First-principles data

When LaYO<sub>3</sub>(100) [Pnma]/CdSnAs<sub>2</sub>(110) [I-42d] is calculated with r²SCAN+rVV10, the interfacial work of separation is 1.24 J/m², the shortest distance across the interface is 2.04 Å and the interface dipole is -1.13 eV.
We ran r²SCAN+rVV10 on InGaZnO<sub>4</sub>(11-20) [R3m]/BaF<sub>2</sub>(111) [Fm-3m] and found that its interfacial work of separation is 0.90 J/m², its shortest distance across the interface is 1.98 Å and its interface dipole is 1.17 eV.
We ran r²SCAN+rVV10 on Cmcm CrB(111) on P4/nmm InBi(001) and found that its interfacial work of separation is 1.07 J/m², its shortest distance across the interface is 2.40 Å and its work function difference (CrB minus InBi) is 0.67 eV.
When CuZn(110) in contact with ZrO<sub>2</sub>(100) (polar orthorhombic hafnia structure) is calculated with r²SCAN+rVV10 (remark: this method failed a lab check: a work of adhesion's change between two substrates), the interfacial work of separation is 0.94 J/m², the adhesion energy W<sub>ad</sub> (capped at twice the metal's surface energy) is 0.94 J/m² and the Young's contact angle is 115 degrees.